Simulation summary

Q: What does r2SCAN+rVV10 give for TlSmSe2 (space group R-3m)?
A: The elastic constant (C11) is 80.3 GPa, the elastic constant (C12) is 22.8 GPa, the elastic constant (C13) is 30.3 GPa, the elastic constant (C33) is 72.8 GPa, the elastic constant (C44) is 29.9 GPa and the elastic constant (C14) is 12.2 GPa.

Q: What does r²SCAN give for ScZrZn₄ (space group Immm)?
A: The elastic constant (C11) is 211 GPa, the elastic constant (C12) is 64.0 GPa, the elastic constant (C13) is 54.5 GPa, the elastic constant (C22) is 133 GPa, the elastic constant (C23) is 57.9 GPa and the elastic constant (C33) is 202 GPa.